Simulation summary

WGe (P213)
functional: DFT (r2SCAN)
atomic volume: 15 Å³/atom

orthorhombic ZrGe2C3 (Imm2, #44), in the ZrSi2C3 lattice
functional: hybrid DFT (HSE06)
calculated VBM–CBM gap: 1.4 eV